First-principles data

r2SCAN+rVV10//rev-vdW-DF2 run on HCOOH/Ru(10-15) with 1.8 EtCp nm⁻² preadsorbed, 1.69 nm² cell (remark: the same calculation in rev-vdW-DF2 missed its lab check on clean surfaces; an adsorbed state may be short-lived) finished: chemisorption or physisorption energy (negative if bound) = -1.55 eV
r2SCAN+rVV10 run on fully OH-capped Si(111) (1:1 ratio of OH to top-layer Si), etch step (*Si)3Si(OH) + HCl(g) → (*Si)2SiCl(OH) + *SiH (HCl breaking the Si-Si back bond), 1.15 nm² cell (remark: not checked against measurements; a proton is already shared or passed in the adsorbed state) finished: reactant adsorption energy (negative if bound) = -0.57 eV
r2SCAN+rVV10//rev-vdW-DF2 run on reaction Ni(iPr-amd)2* → Ni(CH3CH(CH2)NC(CH3)NCH(CH3)CH3)(iPr-amd)* + H* on Al/Ni-terminated NiAl(110) precovered with 21.9 Ni per nm², 1.64 nm² cell, iPr-amd: N,N'-diisopropylacetamidinate (remark: the same calculation in rev-vdW-DF2 missed its lab check on clean surfaces' barriers; the barrier may be far too high, as the path may not begin at the reactant's lowest pose; the surface itself rearranges; may include the slab's own magnetism; the program warned about an electronic state) finished: apparent activation energy relative to the gas-phase reactant = -3.57 eV
rev-vdW-DF2 run on Cu(CH3CH(CH2)CH3) adsorbed on Al/Cu-terminated η2-CuAl(001) (axes b < c < a) finished: nearest surface Al distance from adsorbate Cu = 2.44 angstrom, shortest Cu_ads–Cu_surf distance = 2.49 angstrom, nearest surface Al distance from adsorbate C = 2.18 angstrom, internal Cu-C bond length of the adsorbate = 2.11 angstrom, longest C-C bond length in the adsorbate = 1.54 angstrom
r2SCAN+rVV10 run on unsupported (001) nanosheet comprising 6 cationic layers of m-HfO2 (P21/c), 2×1 cell, bare, doped with 1 La for Hf and 1 F for O per 53 Å² cell, dopants in the second cation layer (remark: this method missed its lab check; includes a lasting rearrangement of the host) finished: dopant segregation energy (mid-film reference, negative when segregation is favored) = -0.560 eV per La
optB88-vdW//rev-vdW-DF2 run on CH3-precovered (6.5 nm⁻²), Si-terminated TaSi2(10-12) with adsorbed TaF5, 1.53 nm² cell (remark: a rough estimate, and no saddle) finished: E_pen through the adlayer (relative to the gas phase) = 0.41 eV
harmonic transition-state theory on rev-vdW-DF2 run on the reaction Al(N(CH3)2)2(Cp)* → Al(N(CH3)2)(Cp)* + N(CH3)2* on Al/Ru-terminated RuAl(110) (remark: this method missed its lab check on barriers; an adsorbate's ring lies on the surface, and has nearly left its metal) finished: lg(k_fwd/s⁻¹) at 200 °C = 0.7, lg(k_fwd/s⁻¹) at 300 °C = 2.9, lg(k_fwd/s⁻¹) at 400 °C = 4.5, log10 of the reverse rate constant in s⁻¹ at 300 °C, per site at unit coverages = 6.5
HSE06 hybrid DFT run on β-gallium oxide [C2/m, no. 12], Be-Li pair (BeGa–LiGa), charge -2, spin 1/2, on the Ga site with 4 O at a mean 1.84 Å and the Ga site with 6 O at a mean 2.00 Å, about C1 symmetry, nucleus: Be with 4 O at 1.63 to 1.74 Å, part of the defect, 1.69 Å from the atom with the most spin finished: p-projected spin magnetization within the atom's PAW sphere = -0.008 electrons
TASK run on O vacancy near the amorphous SiO2/β-Ga2O3(-201) interface, 2.9 Å into the β-Ga2O3 from interface 1, at a site bonded to 4 Ga (remark: one site in one model; a metastable level in HSE06; the same calculation in HSE06 missed its lab check) finished: (+1/0) CTL referenced to the VBM of β-Ga2O3 = 1.78 eV, (0/-1) CTL referenced to the VBM of β-Ga2O3 = 3.68 eV
DFT (PBEsol) run on a-InGaZnO4 terminated by OH at an areal density of 6.9 nm⁻², band of the bend of OH bonded to Ga (the higher in wavenumber of 2 such; one mode per cell) at the reacting site before the step O-HfCl3* + H2O → O-HfCl2(OH)* + HCl (earlier: HfCl4 binds at O-H and loses Cl as HCl), 1.2 nm² cell (remark: not checked against measurements; one small patch, and a learned potential made the glass; other bonds also changed, which the equation doesn't show) finished: per-cell infrared absorption intensity for light polarized normal to the surface = 10 km/mol
DD-PBE0 on HSE06 geometries run on wurtzite ZnO [P63mc], Cu on Zn's site next to S on O's site, charge +2, spin 1/2, about C1 symmetry, nucleus: Zn with 4 O at 1.91 to 2.03 Å and 1 Cu at 2.59 Å, 2.59 Å from the atom with the most spin (remark: the sign means little, as η is near 1) finished: ⁶⁷Zn electric quadrupole coupling e²qQ/h = 15.8 MHz
DFT (PBEsol) run on bixbyite indium oxide, O-site B (BO), charge +5, B relaxed off the site, like an interstitial beside a vacancy finished: d(B–In) for the 3rd closest In neighboring B or its starting site = 2.74 angstrom, k_stretch(B–In) for the 3rd closest In to B among those adjacent to it or to its initial site = 4.2 eV/Å², B–In distance (4th nearest In among the neighbors of B and of its original site) = 4.83 angstrom, B–In stretching force constant for the 4th nearest In among the neighbors of B and of its initial site = 0.2 eV/Å²